DFT results

When SrPbSn2O6 (I-42m) (+3% biaxial strain in the (100) plane, other dimensions held) is calculated with r2SCAN meta-GGA, the mean electron effective mass is 0.40 electron masses. We ran r2SCAN meta-GGA on high-pressure clinoenstatite (MgSiO3) (C2/c) and found that its mean electron effective mass is 0.42 electron masses. When monoclinic ordered CaS$_{0.8}$Se$_{0.2}$ (C2/m, #12) (applied [001]–[010] shear of +1.5%) is calculated with DFT (PBEsol) (remark: doubtful), the mean electron effective mass is 0.39 electron masses. We ran DFT (PBEsol) on tetragonal ordered Mg$_{0.4}$Cd$_{0.2}$Zn$_{0.4}$Se (I$\bar{4}$m2, #119) (uniaxial strain ∥ [100]: +1.2%) and found that its mean electron effective mass is 0.12 electron masses. We ran rVV10 on monoclinic C$_{10}$H$_{24}$As$_{2}$O$_{4}$ (C2/m, #12) (remark: doubtful) and found that its mean electron effective mass is 1.59 electron masses. We ran r2SCAN-L on tetragonal K$_{4}$WO$_{5}$ (I4, #79) ((110)-plane biaxial strain: -1%) and found that its mean electron effective mass is 0.75 electron masses. We ran rVV10 on tetragonal CSe$_{2}$ (P4$_{2}$/mnm, #136) (at p = 3 GPa) and found that its mean electron effective mass is 0.58 electron masses. We ran AK13 on trigonal RbCaSbI$_{6}$ (P312, #149) (remark: doubtful) and found that its mean electron effective mass is 4.16 electron masses. When Sc2InB2N5 (P-1) is calculated with r2SCAN meta-GGA (remark: doubtful), the mean electron effective mass is 0.81 electron masses. When orthorhombic Pb$_{2}$CdS$_{2}$Se (Imm2, #44) (applied [001]–[100] shear of +1.5%) is calculated with GLLB-SC, the mean electron effective mass is 0.20 electron masses. We ran HSE06+D3(BJ) on monoclinic C$_{10}$H$_{10}$I$_{4}$N$_{2}$Pt (C2/m, #12) and found that its mean electron effective mass is 3.02 electron masses. When CsPbInCl6 (P312) is calculated with mBJ (remark: doubtful), the mean electron effective mass is 3.44 electron masses. We ran HSE06+D3 on orthorhombic Ge$_{2}$H$_{6}$O$_{2}$S (Cmcm, #63) and found that its mean electron effective mass is 0.77 electron masses. We ran DFT (PBEsol) on rhombohedral ordered In$_{0.2}$Al$_{0.8}$P$_{0.8}$Sb$_{0.2}$ (R3m, #160) ((0001)-plane biaxial strain: +2%) and found that its mean electron effective mass is 0.36 electron masses. We ran HSE06 hybrid DFT on rhombohedral Be$_{2}$Mg$_{3}$Se$_{2}$Te$_{3}$ (R3m, #160) ((0001)-plane biaxial strain: -1%) and found that its mean electron effective mass is 0.24 electron masses. When monoclinic C$_{4}$MnNS$_{5}$ (C2/c, #15) is calculated with rVV10, the mean electron effective mass is 2.04 electron masses. We ran HSE06 hybrid DFT on orthorhombic CrBrI$_{2}$ (Cmcm, #63) (remark: not the ground state) and found that its mean electron effective mass is 0.62 electron masses. We ran r2SCAN+D4 on triclinic C$_{4}$H$_{6}$N$_{4}$O$_{3}$S$_{2}$ (P$\bar{1}$, #2) and found that its mean electron effective mass is 2.99 electron masses. When monoclinic PbZrP$_{2}$O$_{8}$ (C2/m, #12) is calculated with DFT (PBEsol), the mean electron effective mass is 1.82 electron masses. When triclinic C$_{6}$H$_{12}$S$_{2}$ (P$\bar{1}$, #2) is calculated with rVV10 (remark: doubtful), the mean electron effective mass is 4.99 electron masses. We ran r2SCAN meta-GGA on rhombohedral CaSbO$_{3}$ (R$\bar{3}$, #148) and found that its mean electron effective mass is 0.49 electron masses. We ran DFT (PBEsol) on orthorhombic Cs$_{2}$PdO$_{2}$ (Immm, #71) (fixed Rb$_{2}$PdO$_{2}$ cell) and found that its mean electron effective mass is 0.95 electron masses. When ZnSe (P42/mnm) (+1.5% biaxial strain in the (100) plane, other dimensions held) is calculated with HSE06 hybrid DFT, the mean electron effective mass is 0.14 electron masses. Experiment gives unstrained ZnSe (F-43m) an electron mass of 0.16 m_e (298 K, density-of-states). When PtS2Cl6 (P-1) (at 1 GPa) is calculated with TASK, the mean electron effective mass is 0.85 electron masses. When tetragonal CdB$_{2}$O$_{4}$ (I4/m, #87) (fixed MgB$_{2}$O$_{4}$ cell) is calculated with r2SCAN+D3(BJ), the mean electron effective mass is 0.54 electron masses. We ran HSE06 hybrid DFT on monoclinic Cs$_{2}$Tl$_{3}$I$_{2}$Br$_{3}$ (C2/m, #12) and found that its mean electron effective mass is 0.82 electron masses. We ran DFT (PBEsol) on rhombohedral YAgSeTe (R$\bar{3}$m, #166) (fixed LaAgSeTe cell) (remark: doubtful) and found that its mean electron effective mass is 0.59 electron masses. When orthorhombic PbMgS$_{2}$ (Pmmn, #59) is calculated with DFT-LDA, the mean electron effective mass is 0.50 electron masses. When calcite-type InBO3 (R-3c) (-2% uniaxial strain along [1-100]) is calculated with GLLB-SC, the mean electron effective mass is 0.46 electron masses. We ran DFT (PBEsol) on CoK5SeO2 (P4/mmm, tetragonal) and found that its mean electron effective mass is 0.71 electron masses. When monoclinic Cd$_{6}$S$_{2}$Se$_{3}$Te (Pm, #6) is calculated with PBEsol+D3, the mean electron effective mass is 0.06 electron masses. We ran r2SCAN meta-GGA on trigonal Li$_{2}$ThBi$_{2}$ (P$\bar{3}$m1, #164) and found that its mean electron effective mass is 0.46 electron masses.